compound; space group; functional; result
hexagonal cesium molybdenum iodide (Cs3Mo2I9); P6_3/mmc; r2SCAN+U+rVV10; "electrons per atom (filled shells, Cs 5p) 6.0; band centre from the valence band top (filled shells, Cs 5p) -7.51 eV; electrons per atom (filled shells, Mo 4d) 4.8; band centre from the valence band top (filled shells, Mo 4d) -2.70 eV; electrons per atom (filled shells, I 5p) 5.4; band centre from the valence band top (filled shells, I 5p) -1.59 eV"
hexagonal silver scandium oxide (AgScO2); P6_3/mmc; r2SCAN; "nearest neighbours (Ag–O) 2.08 Å; nearest neighbours (Sc–O) 2.11 Å"
monoclinic sodium cerium yttrium oxide (Na2CeYO4); P2/m; r2SCAN+U; "field gradient Vzz (Y) 6.59 ×10²¹ V/m²; field gradient's asymmetry (Y) 0.11"
Ba2Au4SnBi3; P-4m2; r2SCAN+rVV10; "colour CIELAB (L*) 78; colour CIELAB (a*) 0.00; colour CIELAB (b*) 5; colour CIELAB (C*) 5"
tetragonal intermetallic Ba2MgGa7; P-4m2; r2SCAN; formation energy -0.48 eV/atom
BaSnGeO5; C2/c; r2SCAN; "field gradient Vzz (Ge) -1.79 ×10²¹ V/m²; field gradient's asymmetry (Ge) 0.65; quadrupole coupling size (Ge) 8.50 MHz; highest NQR line (Ge) 1.37 MHz"
Ca2HgO2Br2; C2/m; r2SCAN; "shear modulus 9.8 GPa; Young's modulus 27.6 GPa; Poisson ratio 0.40; density 5.29 g/cm³; hydrostatic bulk modulus 45.0 GPa; universal anisotropy index 18"
cubic indium iridium oxide (In8IrO8); Fm-3m; r2SCAN; net spin moment (with spin-orbit coupling) 0.85 μB per formula unit